First-principles data

When MgBeO$_{2}$ [I$\bar{4}$2d, No. 122] is calculated with HSE06, the calculated minimum vertical gap between the valence and conduction bands is 6.52 eV.
When BeFeF$_{5}$ [C2/c, No. 15] is calculated with r²SCAN+U, the calculated minimum vertical gap between the valence and conduction bands is 4.18 eV.
When Na2CuFe2O6 [P312] is calculated with r2SCAN, the calculated minimum vertical gap between the valence and conduction bands is 0.40 eV.
We ran HSE06 on LiSr$_{2}$PdH$_{5}$ [P4/mmm, No. 123] and found that its calculated minimum vertical gap between the valence and conduction bands is 1.78 eV, its theoretical density is 4.14 g/cm³ and its energy above the lowest-energy combination of other phases is 142 meV atom⁻¹.